[r²SCAN] BaNi2Al5 (Immm), (001) surface, no spin: work function = 2.99 eV
[r²SCAN] ScAg2Cd (110) (Fm-3m): work function = 4.01 eV
[r²SCAN] iron diboride (FeB2) (Pnma): bulk modulus = 327 GPa
[r²SCAN] Mn7GaN2 (P4/mmm) (remark: the magnetic order is undecided): largest atomic moment = 4.20 μB, magnetisation = 0.92 T, size of the spin polarisation at Fermi level = 45 %, lead of parallel spins over the best other order = -96 meV per magnetic atom; vs measured: Mn3.5Ga0.5N (alloy, perovskite, Pm-3m): saturation moment per atom 0.143 μB (0 K)
[r²SCAN+rVV10] barium orthotitanate (Ba2TiO4) (I4/mmm), (001)-oriented surface: surface energy = 0.58 J/m2
[r²SCAN] CrB-type ZrAl (Cmcm), (010) surface: work function = 3.14 eV
[r²SCAN+rVV10] HoInS2 (R-3m): bulk modulus = 50 GPa
[r²SCAN] Eu2CuH6 (Fm-3m): bulk modulus = 62 GPa
[r²SCAN] sodium orthotitanate (Na4TiO4) (Cmcm): energy of formation = -2.26 eV/atom
[r²SCAN] Cu7Ag (Pmmm): energy of formation = 0.05 eV/atom
[r²SCAN+rVV10] Ho3SnSe2 (103) (Immm): work function = 3.37 eV
[r²SCAN] SrIrP (P213), (412) surface: surface energy = 1.25 J/m2
[HSE06] pyrochlore Lu2V2O7 (Fd-3m): theoretical band gap = 2.09 eV
[HSE06] Cs2Sn2O3 (Pnma): theoretical least direct gap = 3.45 eV
[r²SCAN+rVV10] Ba2LaNbO6 (C2/m): shear modulus = 43 GPa, Young's modulus = 117 GPa
[HSE06] beta-zinc pyrophosphate: theoretical least direct gap = 6.46 eV, density = 4.23 g/cm³, energy above competing phases = 29 meV/atom; vs measured: Zn2P2O7 (α, C2/c): density 4.13 g/cm³ (single crystal, X-ray density, X-ray diffraction)
[r²SCAN] TiNbAl6 (P4/mmm): energy of formation = -0.45 eV/atom
[HSE06] MgTaO4 (P-1): theoretical least direct gap = 4.98 eV
[r²SCAN+rVV10] ThWSn2 (Pnma), (010) surface: work function = 3.85 eV
[r²SCAN] MgZr2Be2 (P4/mbm): bulk modulus = 97 GPa
[r²SCAN+rVV10] Nb2IrTe6 (P-31m), (0001) surface: work function = 4.66 eV
[r²SCAN] Bi16Mg7InO48 (Fmmm): bulk modulus = 143 GPa
[PBEsol] cubic spinel zinc gallate: density = 6.16 g/cm³, energy above competing phases = -60 meV/atom; vs measured: density 6.1544 g/cm³
[r²SCAN] Cs2SiB4O9 (C2), neutral O vacancy, O-rich: defect formation energy = 5.62 eV